| crystal | space group | theory | absorption cross section per unit volume of a small sphere in water from 400 to 700 nm [μm²/μm³] | absorption cross section per unit volume of a small sphere in water from 700 to 1350 nm [μm²/μm³] |
|---|---|---|---|---|
| Ag9Mg3Sr | C2/m, #12 | r2SCAN | 19 | 2.0 |
| Sc2Ge | Pnma | r2SCAN | 15 | 5.2 |
| GaZn2 | Fd-3m, #227 | r2SCAN | 3.3 | 0.66 |
| ZnAgLa | Pnma, #62 | r2SCAN | 28 | 4.3 |
| Ga2AgCu2 | Cmmm, #65 | r2SCAN | 14 | 3.3 |
| Rh2YEuB2N2 | P4mm, #99 | r2SCAN | 21 | 8.0 |
| GaZrPt2 | P6_3/mmc, #194 | r2SCAN | 9.0 | 6.9 |
| MgRhCu2 | F-43m | r2SCAN | 20 | 5.1 |
| CaHfSe3 | P63/mmc | r²SCAN+rVV10 | 8.5 | 4.7 |
| Ba3In2Sn7 | R-3m | r2SCAN | 16 | 2.9 |
| Al3PtMg | P2_1/m, #11 | r2SCAN | 13 | 3.8 |
| AlCoFe2 | Pmmm, #47 | r2SCAN | 16 | 5.6 |